r2SCAN meta-GGA run on Sr9Cu2Zn4O14 in C2/m, (20-1) surface, ending in O over O and Sr finished: energy of occupied surface states above the valence band maximum = 1.09 eV, offset of the empty surface band minimum below the bulk CBM = 0.54 eV, mean in-plane tensile surface stress = -1.2 N/m
r2SCAN+U run on LiCrSi2O6 pyroxene in P21/c, No. 14, (010) face, terminated by a half layer of Li2O4, with CrSi2O2, O, O, O, O, CrSi2O2 and Li2O4 beneath finished: energy of occupied surface states above the valence band maximum = 0.68 eV, offset of the empty surface band minimum below the bulk CBM = 1.67 eV, mean in-plane tensile surface stress = 1.3 N/m
r2SCAN meta-GGA run on Gd2Si2O7 in P-1, (001) surface, ending in O over O and O finished: energy of occupied surface states above the valence band maximum = 0.38 eV, mean in-plane tensile surface stress = -0.1 N/m
r2SCAN meta-GGA run on AgInP2O7 in P21/c, (11-1) surface, ending in 2 O (out of 5 O) over O (out of PO2), P, Ag, Ag, O, PO (out of PO2), 3 O (out of 5 O) and O finished: energy of occupied surface states above the valence band maximum = 1.25 eV, mean in-plane tensile surface stress = 0.9 N/m
r2SCAN meta-GGA run on YAlS3 in Pnma, (121) surface, ending in 3 S over S finished: energy of occupied surface states above the valence band maximum = 0.42 eV, mean in-plane tensile surface stress = 1.0 N/m
r2SCAN+U run on Y2CoRuO6 in P21/c, No. 14, (010) face, terminated by a half layer of O, with a half layer of O and Y beneath finished: energy of occupied surface states above the valence band maximum = 0.35 eV, mean in-plane tensile surface stress = -0.4 N/m
r2SCAN+U run on InMoO4 in Cmmm, No. 65, (010) face, O-terminated, with InMoO2 beneath finished: energy of occupied surface states above the valence band maximum = 0.67 eV, offset of the empty surface band minimum below the bulk CBM = 0.12 eV, mean in-plane tensile surface stress = 1.6 N/m
r2SCAN+U run on TbCrTeO6 in P-31c, No. 163, (0001) face, terminated by a half layer of Tb, with 3 O beneath (remark: 4f levels left out) finished: energy of occupied surface states above the valence band maximum = 0.85 eV, mean in-plane tensile surface stress = -4.7 N/m
r2SCAN meta-GGA run on SrS (strontium sulfide) in Pm-3m, No. 221, (110) face, SrS-terminated, with SrS beneath finished: energy of occupied surface states above the valence band maximum = 0.37 eV, mean in-plane tensile surface stress = 1.2 N/m
r2SCAN meta-GGA run on Ca2V2O7(O2) in C2/c, No. 15, (11-1) face, Ca-terminated, with 2 O beneath finished: energy of occupied surface states above the valence band maximum = 0.19 eV, offset of the empty surface band minimum below the bulk CBM = 0.24 eV, mean in-plane tensile surface stress = 0.3 N/m
r2SCAN+rVV10 run on LiBa2GaS4 in P21/m, (10-4) surface, ending in half a plane of LiBa2GaS4 over LiBa2GaS4 finished: energy of occupied surface states above the valence band maximum = 0.15 eV, mean in-plane tensile surface stress = 0.2 N/m
r2SCAN+U run on double perovskite Ba2MnMoO6, (110) face, terminated by 2 O, with Ba2MnMoO2 beneath finished: energy of occupied surface states above the valence band maximum = 0.42 eV, mean in-plane tensile surface stress = 0.8 N/m
r2SCAN meta-GGA run on CuAu-ordered GaAlN2, (112) face, GaAlN2-terminated, with GaAlN2 beneath finished: energy of occupied surface states above the valence band maximum = 0.33 eV, offset of the empty surface band minimum below the bulk CBM = 0.39 eV, mean in-plane tensile surface stress = -0.8 N/m
r2SCAN+rVV10 run on C6H6CdN10O2S in P-1, No. 2, (101) face, terminated by 2 O (out of C2H2O2N), with S (out of NS), N (out of NS), N, HN2, C2H2N (out of C2H2O2N) and CHN beneath finished: energy of occupied surface states above the valence band maximum = 0.66 eV, mean in-plane tensile surface stress = 0.0 N/m
r2SCAN+rVV10 run on BiInS3 in P21/m, No. 11, (101) face, S-terminated, with S and In beneath finished: energy of occupied surface states above the valence band maximum = 0.17 eV, mean in-plane tensile surface stress = -0.4 N/m
r2SCAN+U run on ilmenite-type ZnMnO3, (10-14) face, O-terminated, with 2 O beneath finished: energy of occupied surface states above the valence band maximum = 0.39 eV, offset of the empty surface band minimum below the bulk CBM = 0.44 eV, mean in-plane tensile surface stress = 2.7 N/m